Computed values

r²SCAN+rVV10 run on isolated slab with 6 metal-atom layers built from bulk ferroelectric Pca21 HfO2 in the (010) orientation, c as the polar axis, 1 surface oxygen exchanged one-for-one for NH on each side per 26 Å² cell (remark: not checked against measurements) finished: average Bader charge per cation in cation layer 1 from each surface, both sides averaged = 2.56 e, average Bader charge per cation in cation layer 2 from each surface, both sides averaged = 2.65 e, average Bader charge per cation in cation layer 3 from each surface, both sides averaged = 2.66 e
r²SCAN+rVV10 run on free-standing ZrO2 slab (parent phase: tetragonal P42/nmc, orientation: (101), cation layers: 5), indexing cell 3.6 Å × 3.6 Å × 5.2 Å, NH3 uptake of 1 per 45 Å² per side (remark: not checked against measurements) finished: average Bader charge per cation in cation layer 1 from each surface, both sides averaged = 2.65 e, average Bader charge per cation in cation layer 2 from each surface, both sides averaged = 2.69 e, average Bader charge per cation in cation layer 3 from each surface, both sides averaged = 2.69 e